Formula, Case, Theory, Remark, Result
oxygen-transfer redox reaction RuCl4(g) + N2O(g) → RuOCl4(g) + N2(g), -, ωB97X-D3(BJ), a ground state's spin is unsure, 298 K reaction entropy at 1 bar -18.3 J/(mol K); zero-point energy correction to the reaction enthalpy -3.3 kJ mol⁻¹
ligand-exchange pathway from HfH(CH3O)3 + AlH3 to HfH2(CH3O)2 + AlH2(CH3O) in the gas phase, -, ωB97X-D3(BJ), -, 298 K reaction entropy at 1 bar 32.7 J/(mol K); zero-point energy correction to the reaction enthalpy 3.4 kJ mol⁻¹
protonolysis reaction PtHCl(CO)2(g) + H2(g) → PtH2(CO)2(g) + HCl(g), -, ωB97X-D3(BJ), -, 298 K reaction entropy at 1 bar 21.4 J/(mol K); zero-point energy correction to the reaction enthalpy 6.3 kJ mol⁻¹
gas-phase ligand metathesis V(N(CH3)2)4 + AlH3 → VH(N(CH3)2)3 + AlH2(N(CH3)2), -, ωB97X-D3(BJ), -, 298 K reaction entropy at 1 bar 34.7 J/(mol K); zero-point energy correction to the reaction enthalpy 6.0 kJ mol⁻¹
gas-phase reaction MoCl5 + Si(OH)(NH2)3 → Mo(OSi(NH2)3)Cl4 + HCl, second reactant: a molecular model of a silanol on nitride; surface modeled: silicon nitride, ωB97X-D3(BJ), "the new group bends back onto the metal, which a surface may not allow", 298 K reaction entropy at 1 bar -55.2 J/(mol K); zero-point energy correction to the reaction enthalpy -4.8 kJ mol⁻¹
the gas-phase reaction HfCl4 + SiF(OSiH3)3 → HfCl3F + SiCl(OSiH3)3, second reactant: a molecular model of a fluoride; surface modeled: silica, ωB97X-D3(BJ), -, 298 K reaction entropy at 1 bar 22.2 J/(mol K)
the gas-phase ligand exchange Mo(CH2CHCH2)4 + Si2H6 → MoH(CH2CHCH2)3 + CH2CHCH2SiH2SiH3, -, ωB97X-D3(BJ), -, 298 K reaction entropy at 1 bar 78.4 J/(mol K); zero-point energy correction to the reaction enthalpy -11.1 kJ mol⁻¹
protonolysis reaction Mo(CH2CHCH2)4(g) + N2H4(g) → Mo(CH2CHCH2)3(NH2NH)(g) + CH3CHCH2(g), -, ωB97X-D3(BJ), -, 298 K reaction entropy at 1 bar 27.9 J/(mol K); zero-point energy correction to the reaction enthalpy -5.2 kJ mol⁻¹
the gas-phase protolysis Al(CH3CH(CH3)O)(CH3)(NH2) + NH3 → Al(CH3CH(CH3)O)(NH2)2 + CH4, -, ωB97X-D3(BJ), -, 298 K reaction entropy at 1 bar -11.3 J/(mol K); zero-point energy correction to the reaction enthalpy 0.3 kJ mol⁻¹
the gas-phase protolysis Ti(N(CH3)2)3Cp + N2H4 → Ti(N(CH3)2)3(NH2NH) + CpH, -, ωB97X-D3(BJ), -, 298 K reaction entropy at 1 bar 32.1 J/(mol K); zero-point energy correction to the reaction enthalpy -9.2 kJ mol⁻¹
ligand-exchange pathway from TaHF4 + SiH4 to TaH2F3 + SiH3F in the gas phase, -, ωB97X-D3(BJ), -, 298 K reaction entropy at 1 bar 13.8 J/(mol K); zero-point energy correction to the reaction enthalpy 3.2 kJ mol⁻¹
vapor-phase conversion of ScBr3 and CH3 into ScBr2 and CH3Br by an abstraction mechanism, -, ωB97X-D3(BJ), -, 298 K reaction entropy at 1 bar 0.9 J/(mol K); zero-point energy correction to the reaction enthalpy 17.2 kJ mol⁻¹
vapor-phase conversion of Pt(CH3)2(CO)2 into PtH(CH3)3(CO)2 via CH4 oxidative addition, -, ωB97X-D3(BJ), the path may end in a higher isomer of the product, 298 K reaction entropy at 1 bar -142.4 J/(mol K); zero-point energy correction to the reaction enthalpy 5.0 kJ mol⁻¹
the gas-phase protolysis WH2Cp2 + CH3C(O)OH → WH(CH3C(O)O)Cp2 + H2, -, ωB97X-D3(BJ), -, 298 K reaction entropy at 1 bar -54.1 J/(mol K); zero-point energy correction to the reaction enthalpy -19.7 kJ mol⁻¹